Calculated properties

| Compound | Symmetry | System | Functional | Calculated band gap [eV] |
|---|---|---|---|---|
| Ge4SSe2Te | Pm | - | HSE06@PBE | 1.1 |
| normal spinel Mg2TiO4 | - | at the lattice parameters of Fe2TiO4 | DFT (PBEsol) | 4.5 |
| HfSn3O8 | Pmmm | at the lattice parameters of HfZr3O8 | MS2 | 1.3 |
| GeSi3O8 | P2/m | -2.4% uniaxial strain parallel to [100] | GW (G0W0@PBE) | 6.7 |